[r2SCAN] BaSiC (space group P2): density = 3.73 g/cm³, energy above competing phases = 148 meV/atom, cohesive energy = 5.00 eV/atom
[r2SCAN] ordered Ta0.5Nb0.5MoCN (space group #25): density = 10.15 g/cm³, energy above competing phases = 28 meV/atom, states at Fermi level = 0.15 per eV per atom